First-principles data

Crystal & Case & Theory & Remark & Result \\
\hline
Al-terminated L12 Al3Sc(100) under a thin melt-quenched SiO2 layer & 38×10¹⁸ atoms/m² layer, arithmetic mean of 2 samples, lateral supercell area 134 Å² & r2SCAN + Boltzmann transport & this method missed its lab check on pure metals; a learned potential made the layer & diffusivity of surface scattering, 1 - p (0 if perfectly specular) 0.677; resistivity increase due to surface scattering times film thickness, per surface, for thick films 18.16 μΩ cm nm \\
Si-terminated CaF2-type NiSi$_2$(111) with randomly deposited, annealed O at a coverage of 8.0 atoms nm⁻² & 2 samples averaged, outermost atomic plane 0.78 Å from the next (Ni) plane at cleavage, simulation cell area 151 Å² & LAK + Boltzmann transport & the same calculation in r2SCAN missed its lab check on pure metals & diffusivity of surface scattering, 1 - p (0 if perfectly specular) 0.755; resistivity increase due to surface scattering times film thickness, per surface, for thick films 23.65 μΩ cm nm \\
CsCl-type RhAl(110) with an ordered adlayer of one H atom per primitive surface cell & 1×1 surface unit cell & LAK + Boltzmann transport & the same calculation in r2SCAN missed its lab check on pure metals; the layer's order was imposed; the layer has no moiré or disorder to scatter from & diffusivity of surface scattering, 1 - p (0 if perfectly specular) 0.095; resistivity increase due to surface scattering times film thickness, per surface, for thick films, averaged over the direction of current flow 2.79 μΩ cm nm; (ρ$_{film}$ − ρ$_0$)·t/2 for a thick film with two identical surfaces, j ∥ [001] 1.30 μΩ cm nm; (ρ$_{film}$ − ρ$_0$)·t/2 for a thick film with two identical surfaces, j ∥ [1$\bar{1}$0] 4.31 μΩ cm nm \\
face-centered cubic Cu(111) with one adsorbed Al atom in each surface cell & slab supercell with a 89 Å² surface area per side & PBEsol + Boltzmann transport & the same calculation in r2SCAN missed its lab check & diffusivity of surface scattering, 1 - p (0 if perfectly specular) 0.429; resistivity increase due to surface scattering times film thickness, per surface, for thick films 4.96 μΩ cm nm; diffuse scattering cross section per defect 20.2 Å²; increase in ρt over the clean surface, normalized to 1 defect per nm² 2.34 μΩ cm nm \\
hcp Ru(0001) with a N coverage of 7.9 atoms/nm², randomly deposited and annealed & mean over 2 configurations, 101 Å² surface unit cell & PBEsol + Boltzmann transport & the same calculation in r2SCAN missed its lab check & diffusivity of surface scattering, 1 - p (0 if perfectly specular) 0.801; resistivity increase due to surface scattering times film thickness, per surface, for thick films 5.76 μΩ cm nm \\
RuAl(110) (CsCl structure) roughened with 0.75 ML of native adatoms randomly placed on lattice sites & mean over 2 configurations, 101 Å² surface unit cell & PBEsol + Boltzmann transport & the same calculation in r2SCAN missed its lab check on pure metals & diffusivity of surface scattering, 1 - p (0 if perfectly specular) 0.806; resistivity increase due to surface scattering times film thickness, per surface, for thick films, averaged over the direction of current flow 8.76 μΩ cm nm; (ρ$_{film}$ − ρ$_0$)·t/2 for a thick film with two identical surfaces, j ∥ [001] 5.13 μΩ cm nm; (ρ$_{film}$ − ρ$_0$)·t/2 for a thick film with two identical surfaces, j ∥ [1$\bar{1}$0] 12.40 μΩ cm nm \\
Os2Al3-type Ru2Al3(110) under a thin melt-quenched SiO2 layer & layer of 39 atoms per nm², mean of 2 samples, 155 Å² surface cell & PBEsol + Boltzmann transport & the same calculation in r2SCAN missed its lab check on pure metals; a learned potential made the layer & diffusivity of surface scattering, 1 - p (0 if perfectly specular) 0.827; resistivity increase due to surface scattering times film thickness, per surface, for thick films, averaged over the direction of current flow 40.95 μΩ cm nm; (ρ$_{film}$ − ρ$_0$)·t/2 for a thick film with two identical surfaces, j ∥ [1$\bar{1}$0] 27.46 μΩ cm nm; (ρ$_{film}$ − ρ$_0$)·t/2 for a thick film with two identical surfaces, j ∥ [001] 54.44 μΩ cm nm \\
D022 Al3Hf(112) under a thin melt-quenched SiO2 layer & 39×10¹⁸ atoms/m² layer, arithmetic mean of 2 samples, lateral supercell area 116 Å² & LAK + Boltzmann transport & the same calculation in r2SCAN missed its lab check on pure metals; a learned potential made the layer & diffusivity of surface scattering, 1 - p (0 if perfectly specular) 0.899; resistivity increase due to surface scattering times film thickness, per surface, for thick films, averaged over the direction of current flow 23.78 μΩ cm nm; (ρ$_{film}$ − ρ$_0$)·t/2 for a thick film with two identical surfaces, j ∥ [11$\bar{1}$] 27.51 μΩ cm nm; (ρ$_{film}$ − ρ$_0$)·t/2 for a thick film with two identical surfaces, j ∥ [1$\bar{1}$0] 20.04 μΩ cm nm \\
CsCl-type NiAl(110) with one adsorbed Cl atom per cell & 93 Å² surface cell & r2SCAN + Boltzmann transport & this method missed its lab check on pure metals & diffusivity of surface scattering, 1 - p (0 if perfectly specular) 0.421; resistivity increase due to surface scattering times film thickness, per surface, for thick films, averaged over the direction of current flow 5.83 μΩ cm nm; (ρ$_{film}$ − ρ$_0$)·t/2 for a thick film with two identical surfaces, j ∥ [001] 5.00 μΩ cm nm; (ρ$_{film}$ − ρ$_0$)·t/2 for a thick film with two identical surfaces, j ∥ [1$\bar{1}$0] 6.65 μΩ cm nm; diffuse scattering cross section per defect 20.1 Å²; increase in ρt over the clean surface, normalized to 1 defect per nm² 2.78 μΩ cm nm \\
Ru-capped fcc Cu(100) (thin cap, melt-quenched) & 30×10¹⁸ atoms/m² layer, arithmetic mean of 2 samples, lateral supercell area 102 Å² & PBEsol + Boltzmann transport & the same calculation in r2SCAN missed its lab check; a learned potential made the layer; so thin a layer can crystallize, which makes the result depend on the cell & diffusivity of surface scattering, 1 - p (0 if perfectly specular) 0.919; resistivity increase due to surface scattering times film thickness, per surface, for thick films 10.54 μΩ cm nm \\
Si-terminated fluorite CoSi2(111) with one adsorbed Cl atom per cell & cut with its top layer 0.77 Å above the next (Co) layer, 147 Å² surface cell & PBEsol + Boltzmann transport & the same calculation in r2SCAN missed its lab check on pure metals & diffusivity of surface scattering, 1 - p (0 if perfectly specular) 0.502; resistivity increase due to surface scattering times film thickness, per surface, for thick films 9.33 μΩ cm nm; diffuse scattering cross section per defect 24.7 Å²; increase in ρt over the clean surface, normalized to 1 defect per nm² 4.58 μΩ cm nm \\
fcc Ir(111) roughened by a compact island of about half a monolayer of its own atoms & 102 Å² surface cell & r2SCAN + Boltzmann transport & this method missed its lab check & diffusivity of surface scattering, 1 - p (0 if perfectly specular) 0.825; resistivity increase due to surface scattering times film thickness, per surface, for thick films 4.83 μΩ cm nm \\